Computed values

| Crystal | Symmetry | System | Method | Median mean free path of heat-carrying phonons [nm] | Median group velocity of heat-carrying phonons [km s⁻¹] | κ-weighted median phonon relaxation time [ps] |
|---|---|---|---|---|---|---|
| rhombohedral Sr3HoRhO6 | R-3c, rhombohedral | at T = 300 K | r2SCAN | 30 | 2.9 | 8.5 |
| Zn2GeF8 | C2/m | at 300 K | r2SCAN | 14 | 2.3 | 4.4 |
| monoclinic Fe(SeO3)F | P2_1/c, monoclinic | at T = 600 K | r2SCAN+U | 20 | 2.6 | 5.7 |
| tolovkite (IrSbS) | P213 | at 300 K | r2SCAN | 140 | 2.7 | 48 |